Calculated properties

r2SCAN+rVV10 run on RbYbFeSe3 in Cmcm finished: mean Bader charge on rubidium atoms = 0.82 e, mean Bader charge on ytterbium atoms = 1.62 e, mean Bader charge on iron atoms = 0.93 e, mean Bader charge on selenium atoms = -1.12 e
r²SCAN run on intermetallic Ca2Ga3 in Fdd2, #43 finished: mean Bader charge on calcium atoms = 1.33 e, mean Bader charge on gallium atoms = -0.89 e
r²SCAN run on NaPtCd2 in Fm-3m finished: mean Bader charge on sodium atoms = 0.79 e, mean Bader charge on platinum atoms = -1.19 e, mean Bader charge on cadmium atoms = 0.20 e
r2SCAN+rVV10 run on K3SbI6 in P21/c, #14 finished: mean Bader charge on potassium atoms = 0.83 e, mean Bader charge on antimony atoms = 1.10 e, mean Bader charge on iodine atoms = -0.60 e
r²SCAN run on Am2O2(SO4) in C2/c, #15 finished: mean Bader charge on americium atoms = 2.14 e, mean Bader charge on sulfur atoms = 4.08 e, mean Bader charge on oxygen atoms = -1.39 e
r²SCAN run on intermetallic MoMn2Pd9 in P4/mmm, #123 finished: mean Bader charge on molybdenum atoms = 1.08 e, mean Bader charge on manganese atoms = 0.95 e, mean Bader charge on palladium atoms = -0.33 e
r2SCAN+rVV10 run on C2H12FN6O3P in Cm, #8 finished: mean Bader charge on carbon atoms = 1.85 e, mean Bader charge on hydrogen atoms = 0.50 e, mean Bader charge on phosphorus atoms = 3.87 e, mean Bader charge on oxygen atoms = -1.55 e, mean Bader charge on nitrogen atoms = -1.34 e, mean Bader charge on fluorine atoms = -0.85 e
r2SCAN+rVV10 run on lead titanium oxide Pb9TiO11 in P4, #75 finished: mean Bader charge on lead atoms = 1.25 e, mean Bader charge on titanium atoms = 2.24 e, mean Bader charge on oxygen atoms = -1.23 e
r2SCAN+rVV10 run on Mg2TeS in P3m1 finished: mean Bader charge on magnesium atoms = 1.65 e, mean Bader charge on tellurium atoms = -1.60 e, mean Bader charge on sulfur atoms = -1.69 e
r²SCAN run on potassium thallium iridium oxide K2Tl2IrO6 in C2/m, #12 finished: mean Bader charge on potassium atoms = 0.85 e, mean Bader charge on thallium atoms = 1.34 e, mean Bader charge on iridium atoms = 1.93 e, mean Bader charge on oxygen atoms = -1.05 e
r2SCAN+rVV10 run on Cs3I2F in Cmcm, #63 finished: mean Bader charge on cesium atoms = 0.83 e, mean Bader charge on iodine atoms = -0.81 e, mean Bader charge on fluorine atoms = -0.88 e
r2SCAN+rVV10 run on silver indium tin selenide AgIn3Sn2Se8 in R3m, #160 finished: mean Bader charge on silver atoms = 0.35 e, mean Bader charge on indium atoms = 1.24 e, mean Bader charge on tin atoms = 1.12 e, mean Bader charge on selenium atoms = -0.79 e
r²SCAN run on Ba2NdSbO6 in R-3, #148 finished: mean Bader charge on barium atoms = 1.58 e, mean Bader charge on neodymium atoms = 2.18 e, mean Bader charge on antimony atoms = 3.04 e, mean Bader charge on oxygen atoms = -1.40 e
r²SCAN run on intermetallic GdAu2Zn3 in P6/mmm, #191 finished: mean Bader charge on gadolinium atoms = 1.63 e, mean Bader charge on gold atoms = -0.97 e, mean Bader charge on zinc atoms = 0.10 e
r2SCAN+rVV10 run on W3Te2Se4 in P3m1 finished: mean Bader charge on tungsten atoms = 1.02 e, mean Bader charge on tellurium atoms = -0.33 e, mean Bader charge on selenium atoms = -0.60 e
r²SCAN run on intermetallic Mg15Sn in P-6m2, #187 finished: mean Bader charge on tin atoms = -2.99 e
r²SCAN run on intermetallic Ti6Ni5Pt in P-1, #2 finished: mean Bader charge on titanium atoms = 1.32 e, mean Bader charge on nickel atoms = -1.20 e, mean Bader charge on platinum atoms = -1.90 e
r²SCAN run on ZrTc2 in P63/mmc finished: mean Bader charge on zirconium atoms = 1.55 e, mean Bader charge on technetium atoms = -0.77 e
r2SCAN+rVV10 run on potassium thallium calcium bromide KTlCaBr6 in P-31c, #163 finished: mean Bader charge on potassium atoms = 0.86 e, mean Bader charge on thallium atoms = 1.18 e, mean Bader charge on calcium atoms = 1.56 e, mean Bader charge on bromine atoms = -0.60 e
r2SCAN+U run on chromium rhodium tin oxide CrRhSnO6 in P42nm, #102 finished: mean Bader charge on chromium atoms = 2.05 e, mean Bader charge on rhodium atoms = 1.77 e, mean Bader charge on tin atoms = 2.60 e, mean Bader charge on oxygen atoms = -1.07 e
r2SCAN+rVV10 run on SrCaMgSbAs in Cmc21, #36 finished: mean Bader charge on strontium atoms = 1.37 e, mean Bader charge on calcium atoms = 1.45 e, mean Bader charge on magnesium atoms = 1.53 e, mean Bader charge on antimony atoms = -2.14 e, mean Bader charge on arsenic atoms = -2.22 e
r2SCAN+rVV10 run on Rb3K2TlI6 in C2/m finished: mean Bader charge on rubidium atoms = 0.82 e, mean Bader charge on potassium atoms = 0.83 e, mean Bader charge on thallium atoms = 0.60 e, mean Bader charge on iodine atoms = -0.79 e
r²SCAN run on zinc nickel chromium sulfide ZnNiCr4S8 in F-43m, #216 finished: mean Bader charge on zinc atoms = 0.98 e, mean Bader charge on nickel atoms = 0.82 e, mean Bader charge on chromium atoms = 1.42 e, mean Bader charge on sulfur atoms = -0.93 e
r2SCAN+rVV10 run on C16H14Cl2O2 in P-1 finished: mean Bader charge on carbon atoms = 0.12 e, mean Bader charge on hydrogen atoms = 0.06 e, mean Bader charge on oxygen atoms = -1.11 e, mean Bader charge on chlorine atoms = -0.26 e
r²SCAN run on intermetallic LiMg4PdAu2 in R-3m, #166 finished: mean Bader charge on lithium atoms = 0.85 e, mean Bader charge on magnesium atoms = 1.55 e, mean Bader charge on palladium atoms = -1.61 e, mean Bader charge on gold atoms = -2.72 e
r²SCAN run on zinc vanadium sulfide ZnV2S4 in Ima2, #46 finished: mean Bader charge on zinc atoms = 0.98 e, mean Bader charge on vanadium atoms = 1.53 e, mean Bader charge on sulfur atoms = -1.01 e
r²SCAN run on aluminum rhodium oxide AlRh2O6 in P42/mnm, #136 finished: mean Bader charge on aluminum atoms = 2.59 e, mean Bader charge on rhodium atoms = 1.78 e, mean Bader charge on oxygen atoms = -1.03 e
r²SCAN run on lanthanum gold germanide La2AuGe3 in Fmmm, #69 finished: mean Bader charge on lanthanum atoms = 1.52 e, mean Bader charge on gold atoms = -1.15 e, mean Bader charge on germanium atoms = -0.63 e
r2SCAN+rVV10 run on LiTl2SnBr6 in P21/c finished: mean Bader charge on lithium atoms = 0.91 e, mean Bader charge on thallium atoms = 0.72 e, mean Bader charge on tin atoms = 1.45 e, mean Bader charge on bromine atoms = -0.63 e
r²SCAN run on europium manganese hydride EuMnH5 in Pnma, #62 finished: mean Bader charge on europium atoms = 1.55 e, mean Bader charge on manganese atoms = 0.90 e, mean Bader charge on hydrogen atoms = -0.49 e
r²SCAN run on intermetallic TiAgAl2 in P4/mmm, #123 finished: mean Bader charge on titanium atoms = 1.07 e, mean Bader charge on silver atoms = -1.44 e, mean Bader charge on aluminum atoms = 0.18 e
r²SCAN run on SrCaAuZn in Amm2 finished: mean Bader charge on strontium atoms = 1.30 e, mean Bader charge on calcium atoms = 1.33 e, mean Bader charge on gold atoms = -1.70 e, mean Bader charge on zinc atoms = -0.93 e